Calculated properties

Q: What does DFT (r2SCAN) give for TiPdIrAu (space group #119) (keeping the TiPdNiAu lattice)?
A: The resistivity times mean free path, ρλ (in the basal plane) is 15.52 10⁻¹⁶ Ω m² and the resistivity times mean free path, ρλ (along c) is 9.501 10⁻¹⁶ Ω m².

Q: What does r²SCAN+D3(BJ) give for NbIn2 (space group #123)?
A: The resistivity times mean free path, ρλ (in the basal plane) is 13.85 10⁻¹⁶ Ω m² and the resistivity times mean free path, ρλ (along c) is 93.47 10⁻¹⁶ Ω m².

Task: estimate the DFT (r2SCAN) result for ZnAu2Al (space group P4/mmm).
Answer: resistivity times mean free path, ρλ (in the basal plane) 9.955 10⁻¹⁶ Ω m² and resistivity times mean free path, ρλ (along c) 10.66 10⁻¹⁶ Ω m²

Task: estimate the DFT (r2SCAN) result for HfZrSiP (space group #160) (keeping the HfZrAsP lattice).
Answer: resistivity times mean free path, ρλ (in the basal plane) 15.25 10⁻¹⁶ Ω m² and resistivity times mean free path, ρλ (along c) 21.35 10⁻¹⁶ Ω m²

Q: What does MS0 give for fcc Cu (uniaxial [001] strain of +2%)?
A: The resistivity times mean free path, ρλ (in the basal plane) is 6.492 10⁻¹⁶ Ω m², the resistivity times mean free path, ρλ (along c) is 6.400 10⁻¹⁶ Ω m², the energy relative to the unstrained cell is 1.327 meV/atom and the uniaxial stress, positive in tension is 2.401 GPa.

Task: estimate the DFT (r2SCAN) result for Cu2NiSn (space group #123).
Answer: resistivity times mean free path, ρλ (in the basal plane) 7.366 10⁻¹⁶ Ω m² and resistivity times mean free path, ρλ (along c) 8.642 10⁻¹⁶ Ω m²

Q: What does DFT (r2SCAN) give for SrPtSi2 (space group #166)?
A: The resistivity times mean free path, ρλ (in the basal plane) is 15.07 10⁻¹⁶ Ω m² and the resistivity times mean free path, ρλ (along c) is 34.89 10⁻¹⁶ Ω m².

Task: estimate the DFT-PBEsol result for HfScB4 (space group #191) ((1+1) SL).
Answer: resistivity times mean free path, ρλ (in the basal plane) 11.46 10⁻¹⁶ Ω m², resistivity times mean free path, ρλ (along c) 12.77 10⁻¹⁶ Ω m², Poisson's ratio (Hill average) 0.123, longitudinal speed of sound in a polycrystal 8.407 km/s, transverse speed of sound in a polycrystal 5.511 km/s and elastic Debye temperature 840.5 K

Task: estimate the DFT-PBEsol result for fcc Pd (under biaxial strain of +1.5% in the (111) plane, other dimensions fixed).
Answer: resistivity times mean free path, ρλ (in the basal plane) 4.261 10⁻¹⁶ Ω m², resistivity times mean free path, ρλ (along c) 3.792 10⁻¹⁶ Ω m², energy relative to the unstrained cell 9.044 meV/atom and mean in-plane stress, positive in tension 6.204 GPa

Q: What does DFT (r2SCAN) give for HfZrMoAu (space group P4mm)?
A: The resistivity times mean free path, ρλ (in the basal plane) is 11.04 10⁻¹⁶ Ω m² and the resistivity times mean free path, ρλ (along c) is 10.64 10⁻¹⁶ Ω m².

Task: estimate the DFT-PBEsol result for Y3RuNi2 (space group P4/mmm).
Answer: resistivity times mean free path, ρλ (in the basal plane) 15.67 10⁻¹⁶ Ω m², resistivity times mean free path, ρλ (along c) 10.18 10⁻¹⁶ Ω m², Poisson's ratio (Hill average) 0.315, longitudinal speed of sound in a polycrystal 4.710 km/s, transverse speed of sound in a polycrystal 2.450 km/s and elastic Debye temperature 307.7 K

Task: estimate the DFT (r2SCAN) result for AgZrZn2 (space group #123).
Answer: resistivity times mean free path, ρλ (in the basal plane) 9.096 10⁻¹⁶ Ω m² and resistivity times mean free path, ρλ (along c) 10.79 10⁻¹⁶ Ω m²

Q: What does DFT (r2SCAN) give for Pt2Au (space group #164)?
A: The resistivity times mean free path, ρλ (in the basal plane) is 5.039 10⁻¹⁶ Ω m² and the resistivity times mean free path, ρλ (along c) is 8.288 10⁻¹⁶ Ω m².

Task: estimate the DFT (r2SCAN) result for BaNiGa2 (space group R-3m).
Answer: resistivity times mean free path, ρλ (in the basal plane) 9.636 10⁻¹⁶ Ω m² and resistivity times mean free path, ρλ (along c) 21.19 10⁻¹⁶ Ω m²

Q: What does DFT-PBEsol give for LaCu (space group #194)?
A: The resistivity times mean free path, ρλ (in the basal plane) is 12.46 10⁻¹⁶ Ω m² and the resistivity times mean free path, ρλ (along c) is 8.013 10⁻¹⁶ Ω m².

Task: estimate the DFT-PBEsol result for LaRuZnB2 (space group I-4m2).
Answer: resistivity times mean free path, ρλ (in the basal plane) 9.250 10⁻¹⁶ Ω m², resistivity times mean free path, ρλ (along c) 13.93 10⁻¹⁶ Ω m², Poisson's ratio (Hill average) 0.270, longitudinal speed of sound in a polycrystal 5.320 km/s, transverse speed of sound in a polycrystal 2.985 km/s and elastic Debye temperature 405.1 K

Task: estimate the DFT (r2SCAN) result for Hf2NiGa (space group #123).
Answer: resistivity times mean free path, ρλ (in the basal plane) 10.12 10⁻¹⁶ Ω m²

Task: estimate the DFT-PBEsol result for Zr2CO (space group #166) (uniaxial [0001] strain of -0.5%).
Answer: resistivity times mean free path, ρλ (in the basal plane) 8.842 10⁻¹⁶ Ω m², resistivity times mean free path, ρλ (along c) 21.96 10⁻¹⁶ Ω m², energy relative to the unstrained cell 0.238 meV/atom and uniaxial stress, positive in tension -1.197 GPa

Task: estimate the DFT (r2SCAN) result for Sc2SiSe (space group #123).
Answer: resistivity times mean free path, ρλ (in the basal plane) 32.71 10⁻¹⁶ Ω m² and resistivity times mean free path, ρλ (along c) 34.35 10⁻¹⁶ Ω m²

Q: What does DFT-PBEsol give for Sr2ZnAgP2 (space group #187)?
A: The resistivity times mean free path, ρλ (in the basal plane) is 14.66 10⁻¹⁶ Ω m², the resistivity times mean free path, ρλ (along c) is 75.46 10⁻¹⁶ Ω m², the Poisson's ratio (Hill average) is 0.286, the longitudinal speed of sound in a polycrystal is 4.378 km/s, the transverse speed of sound in a polycrystal is 2.396 km/s and the elastic Debye temperature is 282.7 K.

Q: What does DFT-PBEsol give for BaPd2Ge (space group #166)?
A: The resistivity times mean free path, ρλ (in the basal plane) is 8.059 10⁻¹⁶ Ω m², the resistivity times mean free path, ρλ (along c) is 70.77 10⁻¹⁶ Ω m², the Poisson's ratio (Hill average) is 0.350, the longitudinal speed of sound in a polycrystal is 3.541 km/s, the transverse speed of sound in a polycrystal is 1.700 km/s and the elastic Debye temperature is 200.9 K.

Task: estimate the DFT-PBEsol result for Cu3Te2 (space group P-3m1).
Answer: resistivity times mean free path, ρλ (in the basal plane) 14.08 10⁻¹⁶ Ω m², resistivity times mean free path, ρλ (along c) 24.95 10⁻¹⁶ Ω m², Poisson's ratio (Hill average) 0.365, longitudinal speed of sound in a polycrystal 3.827 km/s, transverse speed of sound in a polycrystal 1.763 km/s and elastic Debye temperature 222.4 K

Q: What does DFT (r2SCAN) give for AgNiZn2 (space group #123)?
A: The resistivity times mean free path, ρλ (in the basal plane) is 8.139 10⁻¹⁶ Ω m² and the resistivity times mean free path, ρλ (along c) is 7.189 10⁻¹⁶ Ω m².

Task: estimate the DFT-PBEsol result for Rh2CuInB (space group #123).
Answer: resistivity times mean free path, ρλ (in the basal plane) 21.99 10⁻¹⁶ Ω m², resistivity times mean free path, ρλ (along c) 10.18 10⁻¹⁶ Ω m², Poisson's ratio (Hill average) 0.340, longitudinal speed of sound in a polycrystal 5.409 km/s, transverse speed of sound in a polycrystal 2.664 km/s and elastic Debye temperature 375.9 K